Computed values

According to HSE06, Ti4Ru (space group R-3m, rhombohedral) has an elastic tensor component C33 of 329.1 GPa, an elastic tensor component C44 of 76.50 GPa, a Hill-averaged Poisson ratio of 0.275, a longitudinal wave velocity of the polycrystalline aggregate of 6.592 km/s, a vt (polycrystal) of 3.672 km/s and a ΘD (elastic) of 484.3 K.

At the PBEsol level, RbMgBiCl6 (space group P312, trigonal) shows an elastic tensor component C33 of 13.74 GPa, an elastic tensor component C44 of 6.41 GPa, a Hill-averaged Poisson ratio of 0.326, a longitudinal wave velocity of the polycrystalline aggregate of 2.734 km/s, a vt (polycrystal) of 1.390 km/s and a ΘD (elastic) of 146.4 K.

At the PBEsol level, Sc3AgAl3Ge2 (space group P-62m, hexagonal) shows an elastic tensor component C33 of 169.8 GPa, an elastic tensor component C44 of 73.18 GPa, a Hill-averaged Poisson ratio of 0.263, a longitudinal wave velocity of the polycrystalline aggregate of 5.900 km/s, a vt (polycrystal) of 3.344 km/s and a ΘD (elastic) of 425.4 K.

At the LDA level, Al4PAs2Sb (space group P-4m2, tetragonal) shows an elastic tensor component C33 of 106.0 GPa, an elastic tensor component C44 of 49.41 GPa, a Hill-averaged Poisson ratio of 0.275, a Vickers hardness (empirical model) of 5.863 GPa, a longitudinal wave velocity of the polycrystalline aggregate of 5.833 km/s and a vt (polycrystal) of 3.248 km/s.

At the PBEsol level, Mg2ScZrAu2In2 (space group P-4m2) shows an elastic tensor component C33 of 119.8 GPa, an elastic tensor component C44 of 49.95 GPa, a Hill-averaged Poisson ratio of 0.349, a longitudinal wave velocity of the polycrystalline aggregate of 3.938 km/s, a vt (polycrystal) of 1.896 km/s and a ΘD (elastic) of 235.3 K.

According to r2SCAN, LaIr3Pt2 (space group P6/mmm, hexagonal) has an elastic tensor component C33 of 441.5 GPa, an elastic tensor component C44 of 104.7 GPa, a Hill-averaged Poisson ratio of 0.313, a longitudinal wave velocity of the polycrystalline aggregate of 4.587 km/s, a vt (polycrystal) of 2.395 km/s and a ΘD (elastic) of 303.7 K.

At the PBEsol level, NaBaZr2O6 (space group P4/mmm, tetragonal) shows an elastic tensor component C33 of 319.7 GPa, an elastic tensor component C44 of 60.40 GPa, a Hill-averaged Poisson ratio of 0.301, a longitudinal wave velocity of the polycrystalline aggregate of 6.947 km/s, a vt (polycrystal) of 3.708 km/s and a ΘD (elastic) of 506.9 K.

At the PBEsol level, LiSrSb (space group P4/nmm, tetragonal) shows an elastic tensor component C33 of 47.93 GPa, an elastic tensor component C44 of 26.42 GPa, a Hill-averaged Poisson ratio of 0.216, a longitudinal wave velocity of the polycrystalline aggregate of 3.970 km/s, a vt (polycrystal) of 2.388 km/s and a ΘD (elastic) of 262.1 K.

According to PBEsol, CaCo2SiSn (space group I4mm) has an elastic tensor component C33 of 137.3 GPa, an elastic tensor component C44 of 64.52 GPa, a Hill-averaged Poisson ratio of 0.257, a longitudinal wave velocity of the polycrystalline aggregate of 5.427 km/s, a vt (polycrystal) of 3.104 km/s and a ΘD (elastic) of 401.0 K.

According to PBEsol, Ta2W3Nb2 (space group R-3m, rhombohedral) has an elastic tensor component C33 of 320.7 GPa, an elastic tensor component C44 of 78.03 GPa, a Hill-averaged Poisson ratio of 0.372, a longitudinal wave velocity of the polycrystalline aggregate of 4.645 km/s, a vt (polycrystal) of 2.099 km/s and a ΘD (elastic) of 276.3 K.

At the PBEsol level, Hf2GeN (space group P63/mmc, hexagonal) shows an elastic tensor component C33 of 292.0 GPa, an elastic tensor component C44 of 134.8 GPa, a Hill-averaged Poisson ratio of 0.277, a longitudinal wave velocity of the polycrystalline aggregate of 5.001 km/s, a vt (polycrystal) of 2.777 km/s and a ΘD (elastic) of 374.2 K.

At the PBEsol level, Cs2AuCl (space group R3m, rhombohedral) shows an elastic tensor component C33 of 23.56 GPa, an elastic tensor component C44 of 8.28 GPa, a Hill-averaged Poisson ratio of 0.319, a longitudinal wave velocity of the polycrystalline aggregate of 1.971 km/s, a vt (polycrystal) of 1.016 km/s and a ΘD (elastic) of 96.85 K.

At the HSE06 level, Sr2InO4 (space group I4/mmm, tetragonal) shows an elastic tensor component C33 of 207.0 GPa, an elastic tensor component C44 of 46.12 GPa, a Hill-averaged Poisson ratio of 0.293, a longitudinal wave velocity of the polycrystalline aggregate of 5.676 km/s, a vt (polycrystal) of 3.070 km/s and a ΘD (elastic) of 411.3 K.

At the PBEsol level, CaLaLuZn (space group I4/mmm, tetragonal) shows an elastic tensor component C33 of 46.04 GPa, an elastic tensor component C44 of 25.46 GPa, a Hill-averaged Poisson ratio of 0.234, a longitudinal wave velocity of the polycrystalline aggregate of 3.265 km/s, a vt (polycrystal) of 1.924 km/s and a ΘD (elastic) of 206.0 K.

At the HSE06 level, NbCu2 (space group I4/mmm) shows an elastic tensor component C33 of 194.6 GPa, an elastic tensor component C44 of 91.58 GPa, a Hill-averaged Poisson ratio of 0.361, a longitudinal wave velocity of the polycrystalline aggregate of 4.928 km/s, a vt (polycrystal) of 2.297 km/s and a ΘD (elastic) of 320.0 K.

According to PBEsol, Y2NBi (space group P4/nmm, tetragonal) has an elastic tensor component C33 of 134.9 GPa, an elastic tensor component C44 of 21.16 GPa and a Hill-averaged Poisson ratio of 0.312.

According to PBEsol, Ga2Al2As3Bi (space group R3m, rhombohedral) has an elastic tensor component C33 of 118.0 GPa, an elastic tensor component C44 of 28.43 GPa, a Hill-averaged Poisson ratio of 0.280, a longitudinal wave velocity of the polycrystalline aggregate of 4.412 km/s, a vt (polycrystal) of 2.439 km/s and a ΘD (elastic) of 277.4 K.

At the PBEsol level, YCu3P (space group P4mm, tetragonal) shows an elastic tensor component C33 of 182.1 GPa, an elastic tensor component C44 of 73.26 GPa, an orientationally averaged unscreened plasma frequency of 4.495 eV, an intraband plasma energy for polarisation parallel to the basal plane of 4.305 eV, a Drude ħω_p (c-axis component) of 4.853 eV and a ⟨ρλ⟩ (orientational average) of 14.86 10⁻¹⁶ Ω m².

According to rVV10, TiGeS2Se2 (space group P-3m1, trigonal) has an elastic tensor component C33 of 40.52 GPa, an elastic tensor component C44 of 6.40 GPa and a Hill-averaged Poisson ratio of 0.303.

At the PBEsol level, RbBeAs (space group P-6m2) shows an elastic tensor component C33 of 71.82 GPa, an elastic tensor component C44 of 18.10 GPa, a Hill-averaged Poisson ratio of 0.205, a longitudinal wave velocity of the polycrystalline aggregate of 4.526 km/s, a vt (polycrystal) of 2.758 km/s and a ΘD (elastic) of 315.0 K.

At the PBEsol level, V4AgCuC2 (space group P-6m2, hexagonal) shows an elastic tensor component C33 of 287.5 GPa, an elastic tensor component C44 of 55.44 GPa, a Hill-averaged Poisson ratio of 0.311, a longitudinal wave velocity of the polycrystalline aggregate of 6.383 km/s, a vt (polycrystal) of 3.345 km/s and a ΘD (elastic) of 491.2 K.

According to HSE06, Mg2NbPd3 (space group P4/mmm, tetragonal) has an elastic tensor component C33 of 165.7 GPa, an elastic tensor component C44 of 79.92 GPa, a Hill-averaged Poisson ratio of 0.289, a longitudinal wave velocity of the polycrystalline aggregate of 5.105 km/s, a vt (polycrystal) of 2.783 km/s and a ΘD (elastic) of 368.8 K.

At the PBEsol level, MgY2GeO6 (space group R-3, rhombohedral) shows an elastic tensor component C33 of 242.6 GPa, an elastic tensor component C44 of 51.50 GPa, a Hill-averaged Poisson ratio of 0.305, a longitudinal wave velocity of the polycrystalline aggregate of 6.296 km/s, a vt (polycrystal) of 3.338 km/s and a ΘD (elastic) of 500.6 K.

According to PBEsol, TaNb2SiC4 (space group P3m1, trigonal) has an elastic tensor component C33 of 367.1 GPa, an elastic tensor component C44 of 45.72 GPa, a Hill-averaged Poisson ratio of 0.348, a longitudinal wave velocity of the polycrystalline aggregate of 6.530 km/s, a vt (polycrystal) of 3.150 km/s and a ΘD (elastic) of 448.4 K.

At the PBEsol level, InAl5As4Bi2 (space group P3m1) shows an elastic tensor component C33 of 103.0 GPa, an elastic tensor component C44 of 13.97 GPa, a Hill-averaged Poisson ratio of 0.345, a longitudinal wave velocity of the polycrystalline aggregate of 4.018 km/s, a vt (polycrystal) of 1.956 km/s and a ΘD (elastic) of 219.8 K.

At the PBEsol level, Sr2RuCuSi2 (space group P-4m2, tetragonal) shows an elastic tensor component C33 of 27.21 GPa, an elastic tensor component C44 of 24.95 GPa, an orientationally averaged unscreened plasma frequency of 3.046 eV, an intraband plasma energy for polarisation parallel to the basal plane of 3.241 eV, a Drude ħω_p (c-axis component) of 2.611 eV and a ⟨ρλ⟩ (orientational average) of 22.02 10⁻¹⁶ Ω m².

According to PBEsol, GaAl3As4 (space group I-42m) has an elastic tensor component C33 of 108.0 GPa, an elastic tensor component C44 of 51.96 GPa, a Hill-averaged Poisson ratio of 0.263, a Vickers hardness (empirical model) of 6.068 GPa, a longitudinal wave velocity of the polycrystalline aggregate of 5.534 km/s and a vt (polycrystal) of 3.137 km/s.

At the PBEsol level, HfWGe2Si2 (space group P4mm) shows an elastic tensor component C33 of 303.6 GPa, an elastic tensor component C44 of 169.4 GPa, an orientationally averaged unscreened plasma frequency of 4.781 eV, an intraband plasma energy for polarisation parallel to the basal plane of 5.315 eV, a Drude ħω_p (c-axis component) of 3.474 eV and a ⟨ρλ⟩ (orientational average) of 15.67 10⁻¹⁶ Ω m².

According to PBEsol, Ba2Mg3Ge (space group R-3m, rhombohedral) has an elastic tensor component C33 of 53.03 GPa, an elastic tensor component C44 of 19.66 GPa, a Hill-averaged Poisson ratio of 0.242, a longitudinal wave velocity of the polycrystalline aggregate of 3.709 km/s, a vt (polycrystal) of 2.163 km/s and a ΘD (elastic) of 233.1 K.

According to PBEsol, Zr5Hg (space group P4/mmm, tetragonal) has an elastic tensor component C33 of 139.3 GPa, an elastic tensor component C44 of 50.17 GPa, a Hill-averaged Poisson ratio of 0.342, a longitudinal wave velocity of the polycrystalline aggregate of 4.236 km/s, a vt (polycrystal) of 2.077 km/s and a ΘD (elastic) of 248.8 K.

At the PBEsol level, Ti4Ga3 (space group P6/mmm, hexagonal) shows an elastic tensor component C33 of 255.2 GPa, an elastic tensor component C44 of 99.85 GPa, a Hill-averaged Poisson ratio of 0.188, a longitudinal wave velocity of the polycrystalline aggregate of 6.559 km/s, a vt (polycrystal) of 4.064 km/s and a ΘD (elastic) of 537.9 K.

According to PBEsol, BaCu2P2 (space group P4/nmm, tetragonal) has an elastic tensor component C33 of 128.9 GPa, an elastic tensor component C44 of 76.80 GPa, a Hill-averaged Poisson ratio of 0.258, a longitudinal wave velocity of the polycrystalline aggregate of 5.034 km/s, a vt (polycrystal) of 2.877 km/s and a ΘD (elastic) of 367.0 K.